First-principles data

B at the Σ11 (332)[1-10] symmetric tilt grain boundary in bcc Mo, most stable site, one solute atom per 0.93 nm² / r2SCAN / solute-to-nearest-Mo distance for the B solute 2.14 Å / atoms-in-molecules (AIM) charge of the B solute atom -0.91 e / boron solute atomic volume from Voronoi analysis 11.9 Å³